First-principles data

Compound  Space group  Case  Functional  Result
YFe2I8 (yttrium iron iodide)  C2/m  -  r2SCAN+U+rVV10  nearest-neighbour bond length d(Fe–I) 2.60 angstrom; nearest-neighbour bond length d(Y–I) 2.92 angstrom
SrAcGaS4  P21/m  -  r2SCAN+rVV10 shifted to the HSE06 gap  direct absorption edge (α = 1 μm⁻¹) 3.75 eV; calculated excess of the optical onset over the energy gap 1.06 eV; direct absorption edge (α = 10 μm⁻¹) 4.48 eV; α at 589 nm (direct transitions only) 0.00 per μm; theoretical maximum power conversion efficiency of a 0.5 μm thick solar cell from direct absorption 0.6 %
Y2Pd3AuGa4  P-4m2  -  r²SCAN  ⟨V_Bader⟩(Y) 16.3 Å³; ⟨V_Bader⟩(Pd) 22.2 Å³; ⟨V_Bader⟩(Au) 23.6 Å³; ⟨V_Bader⟩(Ga) 15.9 Å³
Ta-W compound TaW3  R-3m  -  r²SCAN  modulus of rigidity 131 GPa; modulus of elasticity in tension 341 GPa; Poisson coefficient 0.30; crystal density 18.6 g/cm3; incompressibility K 291 GPa; universal anisotropy index A^U 0.09
Hf-Zr compound HfZr8  P6/mmm  -  r²SCAN  wavelength of the dip in R(λ) 630 nm; reflectance R(λ_dip) 55 %
U-Ni-Ru-Pt compound UNiRuPt  Pmmm  -  r²SCAN  Im ε_inter at ħω = 3 eV 32; Im ε_inter at ħω = 5 eV 15
C18H15IO  P21  -  r2SCAN+rVV10  EFG V_zz (O) -18.9 ×10²¹ V/m²; η of the EFG at O 0.92; abs(C_Q) for O 11.7 MHz; highest nuclear quadrupole resonance frequency of oxygen 3.13 MHz; EFG V_zz (I) 107 ×10²¹ V/m²; η of the EFG at I 0.04
TeSe  I4/mmm  -  r2SCAN+rVV10  (ρλ)_max (worst transport axis) 275 ×10⁻¹⁶ Ω m²
Rb2TlFeF6 (rubidium thallium iron fluoride)  P21/c  -  r2SCAN+U  largest on-site spin moment (sphere-integrated) 4.09 μ_B; ΔE (lowest non-altermagnetic order minus lowest altermagnetic order) -1.7 meV per magnetic atom
Sr-Hf-Bi compound SrHfBi2  R-3m  -  r2SCAN+rVV10  N(E_F) including spin-orbit coupling 0.23 per eV per atom
Cu12Sb3AsS16  Amm2  Sb-121 Moessbauer spectrometry  r²SCAN  mean isomer shift δ with respect to InSb -0.89 mm/s
Ba-Mg-Au-Ga compound BaMgAu2Ga2  P-3m1  -  r²SCAN  calculated E_g 0.00 eV
Ag-Au-Zn compound AgAu2Zn  P4/mmm  -  r²SCAN  heat of formation -0.16 eV atom⁻¹
Sc-Mn-Co compound ScMnCo4  F-43m  -  r²SCAN  scandium site moment -0.38 μ_B; manganese site moment 3.84 μ_B; cobalt site moment 1.82 μ_B
Sc-Pt compound Sc3Pt4  R-3  -  r²SCAN  average volume per atom 17.4 Å³ per atom
RbTl2V3F12 (rubidium thallium vanadium fluoride)  R-3m  -  HSE06  calculated E_g 3.15 eV